TiVMn2B2 [Fmm2], shear strain of +1.5% between the [010] and [100] directions; DFT-PBEsol; density of states within about 0.2 eV of the Fermi level 0.842 states/eV per atom; spin polarisation near the Fermi level 9.37 %; largest spin moment on one atom 0.328 μB; energy relative to the unstrained cell 1.607 meV/atom; shear stress 3.534 GPa